First-principles data

With harmonic transition-state theory on optB88-vdW//rev-vdW-DF2, we obtain for the reaction CH2* → CH* + H* on Mo(111) (remark: the same calculation in rev-vdW-DF2 missed its lab check on barriers) a base-10 logarithm of the forward reaction rate constant in s⁻¹ at 200 °C of 9.7, a base-10 logarithm of the forward reaction rate constant in s⁻¹ at 300 °C of 10.2, a base-10 logarithm of the forward reaction rate constant in s⁻¹ at 400 °C of 10.6 and a log10 of the reverse reaction rate per site in s⁻¹ at unit coverages and 300 °C of 5.6.
Calculations on interstitial Ir in wurtzite GaN (P63mc) (in its lowest form at each charge) with r2SCAN meta-GGA (remark: not checked against measurements) yield a relaxation volume in charge state +3 with the Fermi level at the valence band maximum of 17.7 Å3, a relaxation volume (charge state +3, electron reservoir at the CBM) of 34.8 Å3, a rate of change of the formation energy with equibiaxial tensile strain in (001), charge +3, Fermi level at the top of the valence band of -492 meV/% and a formation energy strain slope, uniaxial tension ∥ [100], q = +3, EF − E_VBM = 0 of -166 meV/%.
With r2SCAN+rVV10, we obtain for the reaction Al (adatom) + Si (top layer) → Al (top layer) + Si (adatom) (incorporation of an adatom) on clean Si(001)-2×1, strained by −3.0% in its plane (2.22 nm² cell) an average bond length between Al in the topmost layer and the host atoms of 2.39 angstrom.
With optB88-vdW//rev-vdW-DF2, we obtain for the reaction SiBr3CH3* → SiBr2CH3* + Br* on Si-terminated tetragonal MoSi2(112) (remark: not checked against measurements) a ΔE_rxn (species adsorbed separately) of -1.43 eV.
Calculations on a free-standing α-Ga2O3(0001) thin film (corundum, R-3c, 6 cation layers) (1 adsorbed H2O per face per 22 Å² surface unit cell, indices based on a 5.0 × 5.0 × 13.4 Å unit cell) with one-shot HSE06 on r2SCAN+rVV10 orbitals and geometries (remark: this method missed its lab check; sensitive to the arrangement of H; the k-mesh can miss a band edge) yield a mean bulk-based ionization potential (IP) of the top and bottom surfaces of 8.79 eV.
With a mean-field microkinetic model on optB88-vdW//rev-vdW-DF2 (worse than guessing on published processes), we obtain for thermal ALD of IrSi on Si-terminated IrSi(011) (axes b < a < c) from Ir(acac)(CO)2, then Si3H8 (doses: 10 Pa for 2 s then 100 Pa for 10 s, with 5 s purges, acac: acetylacetonate) (remark: this model missed its lab check; growth from the precursor alone may be false; the precursor already loosens a ligand as it lands; the model has no sink for the precursor's carbon, so any that stays limits growth; saturation is unsure, as dense layers rebuild the surface; no growth of IrSi, with solid SiO2 favoured; that may be false, as this functional puts deposition too far uphill) a net per-cycle Ir growth at 200 °C of 0.069 atoms/nm² and a net per-cycle Si growth at 200 °C of 0.12 atoms/nm².
Calculations on CH4 adsorbed on Pt(111) with rev-vdW-DF2 yield a zero-point energy change on adsorption (ΔZPE) of 0.02 eV, a net Bader charge of the adsorbate of 0.00 e, an adsorption-induced work function change at a coverage of one adsorbate per 1.29 nm² of -0.09 eV and a highest harmonic wavenumber of the adsorbate of 3047 cm^-1.
With CCSD(T)//ωB97X-D3(BJ), we obtain for the gas-phase dissociation GeCl2(NH2) → GeCl2 + NH2 (remark: not checked against measurements) a dissociation energy at 0 K of 1.62 eV.
With ωB97M-V/SMD//B3LYP-D4, we obtain for the second intermediate in the aqueous cleavage of the Si-N bond of SiF3-NHSiH3 (a cluster model of silicon nitride) by H3PO4 with H3O⁺ (3 further explicit waters, etchant at 1 mol/L, its parts already together, associative path; at this point: adduct) a WBI(Si–N_leaving) of 0.47, a charge of the central Si in Knizia's intrinsic atomic orbital scheme of 2.02 e, a partial charge on the leaving nitrogen from intrinsic atomic orbital analysis of -0.95 e and a Si-O Wiberg bond order (new bond) of 0.63.
Calculations on WSi2 (I4/mmm) (C11b structure, in compression along [100], other stresses relaxed) with r2SCAN meta-GGA (remark: past the first instability in r2SCAN) yield a frequency of the softest non-translational phonon mode in a small supercell under 12% compressive strain (negative values denote imaginary modes) of -2.99 THz and a frequency of the softest non-translational phonon mode in a small supercell under 14% compressive strain (negative values denote imaginary modes) of -4.62 THz.
With RPBE on r2SCAN geometries, we obtain for an Ge atom inserted into amorphous Ta4N5 (largest-void insertion with ionic relaxation, mean of the per-site values) (remark: not checked against measurements; a learned potential made the glass; the glass settled further at some sites) a solution energy with bulk germanium as the reference state of 1.20 eV.
With HISS, we obtain for V_O near the orthorhombic Hf0.5Zr0.5O2(100)/amorphous SiO2 interface (depth 0.7 Å into o-Hf0.5Zr0.5O2 measured from interface 1, 1 Hf + 1 Zr coordination) (remark: one site in one model; the same calculation in HSE06 missed its lab check) a position of the +2/+1 level above the valence-band top of orthorhombic Hf0.5Zr0.5O2 of 5.05 eV and a position of the +1/0 level above the valence-band top of orthorhombic Hf0.5Zr0.5O2 of 5.59 eV.
Calculations on the reaction [CHO2]* + MoO2Cl2 → Cl* + [CHO2]MoO2Cl* at a full inhibitor layer of HCOOH (bound by HCOOH → CHO2* + ½ H2; 5.6 per nm²) on clean TiN (100) facet (in-plane cell area 1.78 nm²) with optB88-vdW//r2SCAN+rVV10 (remark: not checked against measurements; from a constrained structure, not a true saddle; the constraint may raise the top) yield a transition-state level, with the zero of energy at the separated reactants of 0.26 eV and a barrier height measured from the adsorbed state of 0.88 eV.
Calculations on the etch step (*Si)2SiF2 + HCl(g) → (*Si)SiClF2 + *SiH (HCl breaking the Si-Si back bond; once the site has reacted with 1 HF) on Si(111) capped by a monolayer of H, one on each topmost Si (1.15 nm² slab cell) with rev-vdW-DF2//r2SCAN+rVV10 (remark: r2SCAN+rVV10 missed its lab check on barriers) yield a barrier height measured from the adsorbed state of 1.37 eV, a relative energy of the transition state, with the separated reactants as zero of 1.18 eV and a reverse activation energy of 1.76 eV.
With r2SCAN+rVV10//PBE0-D3(BJ), we obtain for the gas-phase reaction Zn(iPr-amd)(C2H5) → Zn(iPr-amd) + C2H5 (iPr-amd: N,N'-diisopropylacetamidinate) (remark: not checked against measurements) a ΔH_298K of reaction of 261.4 kJ mol⁻¹.
Calculations on a free-standing 2H-WSe2 monolayer containing N_Se next to V_Se in the opposite Se sublayer with dielectric-dependent range-separated hybrid r2SCAN yield a preferred charge state when the Fermi level lies at the middle of the band gap of 0.00 e, a stable charge state, max. of 1 e and a lowest thermodynamically stable charge state of -1 e.
Calculations on polar o-HfO2 co-doped on the cation sublattice with Sc (12.5%) and Ta (12.5%) (stress-free, one Hf24Sc4Ta4O64 SQS, homogeneous ferroelectric reversal along the tetragonal-mediated path) with DFT-LDA (remark: not checked against measurements; the tetragonal structure is distorted) yield a transition-state energy for polarization switching, relative to the initial polar state of 81.7 meV per formula unit, an energy of the polarization-reversed state with respect to the starting state, for a fixed dopant arrangement of -0.5 meV per formula unit and a half the switched polarization along c of 57.8 μC/cm2.
Calculations on the etch step (*O)3Si(OH) + H2O(g) → (*O)2Si(OH)2 + *OH (H2O breaking the Si-O back bond, with a neighbouring group of the surface as the proton's relay) on OH-functionalized amorphous SiO2 at 4.1 OH/nm² (Si site, reactant r(Si-O) = 1.59, 1.62, 1.64, 1.65 Å, rupture of the 1.65 Å bond, A_cell = 1.45 nm²) with HSE06-D3(BJ)//r2SCAN+rVV10 (remark: r2SCAN+rVV10 missed its lab check on barriers; a higher saddle may lie on the way; one patch of a glass that a learned potential made; one site of one small amorphous model; the surface is metastable, as it has a lower form) yield a barrier height ΔE‡ above the adsorbed pre-reaction complex of 1.61 eV, a transition-state energy minus the sum of the isolated reactant energies of 0.95 eV and a reverse activation energy of 1.67 eV.
Calculations on adsorbed Ru(CO)5 on Al-terminated RuAl(100) with rev-vdW-DF2 (remark: this method missed its lab check on binding energies) yield a harmonic Gibbs free energy of adsorption at 10 Pa and 200 °C of -0.66 eV, a harmonic Gibbs free energy of adsorption at 10 Pa and 300 °C of -0.33 eV and a harmonic Gibbs free energy of adsorption at 10 Pa and 400 °C of -0.01 eV.
Calculations on an O interstitial defect in Al3 Ti1 (I4/mmm) (O2 partial pressure of 1 bar, provided no compound precipitates) with PBEsol on rescaled r2SCAN geometries (remark: not checked against measurements; beyond the dilute limit, so only a formal value) yield a log₁₀ solubility of O (O/host atomic ratio) at 100 °C of 26.9, a log₁₀ solubility of O (O/host atomic ratio) at 400 °C of 13.0 and a log₁₀ solubility of O (O/host atomic ratio) at 800 °C of 6.7.
With r2SCAN+rVV10, we obtain for one CO2 molecule in porous organosilicate glass (SiCOH) with two methyl groups to three Si (modelled as Si27C18O45H54) (at one cell's bottleneck, centred 2.5 Å from the nearest atom of the undisturbed glass, closest contact O to H 2.64 Å) (remark: not checked against measurements; the glass is a bond-switching model; one of the path's saddles is unconfirmed, so the barrier may be too low) an ETS − E_gas for permeation (TS: highest point of the easiest path through the glass, gas: free-gas reference state) of -0.27 eV, a migration barrier from the lowest-energy site to the highest saddle point on the most favorable path through the glass of 0.14 eV and a ΔZPE (permeation barrier) of 0.01 eV.
Calculations on a Ga atom (with a share of the trapped electrons; neighbours O at 1.85, 1.87 and 1.97 Å; nearest metal Ga at 2.97 Å; 1.62 Å from the defect) at an O vacancy (charge 0; the missing O was bonded to 2 In and 1 Ga; nearest metals Ga at 1.6 Å, In at 2.0 Å, In at 2.2 Å, Ga at 3.0 Å and In at 3.5 Å) in amorphous ternary oxide containing indium and gallium in a mole ratio of 3 to 1 with LAK ΔSCF on r2SCAN geometries (remark: not checked against measurements; a learned potential made the glass) yield a core-electron binding energy shift ΔCEBE of Ga 2p from the Ga mean in the defect-free film of -0.63 eV.
Calculations on adsorbed Al(CH3)2F on Al-terminated Al3Ta(110) with optB88-vdW//rev-vdW-DF2 (remark: the same calculation in rev-vdW-DF2 missed its lab check on binding energies) yield a harmonic Gibbs free energy of adsorption at 10 Pa and 200 °C of -0.12 eV, a harmonic Gibbs free energy of adsorption at 10 Pa and 300 °C of 0.16 eV and a harmonic Gibbs free energy of adsorption at 10 Pa and 400 °C of 0.45 eV.
Calculations on the surface reaction PH2_ads → PH_ads + H_ads on CoAl(110), Al/Co termination with harmonic transition-state theory on rev-vdW-DF2 (remark: this method missed its lab check on barriers) yield a base-10 logarithm of the forward reaction rate constant in s⁻¹ at 200 °C of 11.3, a base-10 logarithm of the forward reaction rate constant in s⁻¹ at 300 °C of 11.6, a base-10 logarithm of the forward reaction rate constant in s⁻¹ at 400 °C of 11.9 and a log10 of the reverse reaction rate per site in s⁻¹ at unit coverages and 300 °C of 7.8.
With RPBE on rescaled r2SCAN geometries, we obtain for a pair of S atoms, each substituting for Cu, in Cu (Fm-3m) (108-site supercell, 3.12 Å apart, on lattice sites 2.53 Å apart, sharing no host neighbours) (remark: the same calculation in r2SCAN missed its lab check on indium's pairs in Cu and Ag; the interaction reaches far, so further shells and periodic images may matter) a binding energy (positive for attraction) of 0.332 eV.
Calculations on wurtzite ZnO with Mg on 33.3% of the cation sites (stress-free, one quasi-random Zn32Mg16O48 cell) with r2SCAN meta-GGA (remark: not checked against measurements) yield a piezoelectrically stiffened longitudinal sound velocity along the c axis of 6.85 km/s.
Calculations on the aqueous cleavage of the Si-O bond of Si(OSiH3)(OH)F-OSiH3 (a cluster model of SiO2) by HF (3 further explicit waters, etchant at 1 mol/L, associative path) with DLPNO-CCSD(T)/CBS//B3LYP-D4 plus ωB97M-V/SMD solvation (remark: this method missed its lab check) yield a Gibbs free energy of the product complex relative to the separated reactants at 25 °C of 23.7 kJ mol⁻¹.
Calculations on Si-site Rh in zinc-blende Si0.5Ge0.5 (ordered alloy, total magnetic moment 0 μB for q = +1 and 1 μB for q = 0) with r2SCAN meta-GGA (remark: the same atoms are lower as another defect; this method missed its lab check) yield a (+/0) donor level above the valence band of 0.36 eV and a donor ionization energy (+/0) of 0.41 eV.
Calculations on aqueous [Hf(HO2)(OH)3(H2O)2] (distorted pentagonal bipyramidal, singlet, ligand bound by 1 O and 1 OH, protonated at coordinated O; ligand, in any protonation state: peroxide) with B3LYP-D4/C-PCM with no outer waters yield a length of the O–H bond to the most positive H atom of 0.971 angstrom, a vibrational ZPE of 268.5 kJ mol⁻¹ and a number of atoms directly bonded to the hafnium atom of 7.
Calculations on the silicon nitride wet-etch step in which aqueous H3O⁺ breaks the Si-N bond of the model cluster Si(NH2)(OH)2-NHSiH3 by acid hydrolysis (1 M etchant, 3 more waters treated explicitly, associative channel) with ωB97M-V/C-PCM//B3LYP-D4 (remark: this method missed its lab check; ωB97M-V's Si-N barriers are far below those from measured etch rates) yield a Δ‡G at 25 °C (greatest increase from the reactants or any preceding local minimum) of 29.3 kJ mol⁻¹ and a log10 of the Eyring rate constant per bond (s⁻¹) at 25 °C and 1 M etchant of 7.7.
With RPBE//rev-vdW-DF2, we obtain for an adlayer of Cp on Si-terminated Mo5Si3(110) (1.01 nm² cell) (remark: not checked against measurements) a mean energy of formation per adsorbate from CH4(g) and H2(g) at 1.0 per nm² of 6.73 eV, a mean energy of formation per adsorbate from CH4(g) and H2(g) at 2.0 per nm² of 6.80 eV, a mean energy of formation per adsorbate from CH4(g) and H2(g) at 3.0 per nm² of 6.99 eV, a mean energy of formation per adsorbate from CH4(g) and H2(g) at 4.0 per nm² of 7.16 eV and a mean energy of formation per adsorbate from CH4(g) and H2(g) at 5.0 per nm² of 7.49 eV.
With DFT (PBEsol), we obtain for the band of the antisymmetric N-C stretch of CH3 bonded to N (mixed with the skeletal bend at Si bonded to two C and two N; rock of CH3 bonded to N; one mode per cell) at the reacting site after the step N-H* + SiMe3(NMe2) → N-SiMe2(NMe2)* + CH4 on β-Si3N4(0001) with NH2 and NH coverages of 6.0 and 6.0 nm⁻² (1.5 nm² per periodic cell) (remark: the product may have lower forms) an average length of the bonds undergoing the stretching vibration of 1.447 angstrom.